According to HSE06+D3(BJ), triclinic Al₄Se₄BrClI₂ (space group P1, #1) (at the lattice parameters of Al₄Te₄BrClI₂) has a calculated band-gap energy of 2.72 eV. According to DFT-LDA, hexagonal Sn₃Cu₂Sc (space group P6/mmm, #191) (at the lattice parameters of ScCu₂Al₃) has a calculated band-gap energy of 0.00 eV. According to HSE, rhombohedral CsSbCl₆ (space group R3̄, #148) has a calculated band-gap energy of 3.44 eV. According to HSE, Al4As3Sb (space group Amm2) has a calculated band-gap energy of 1.50 eV.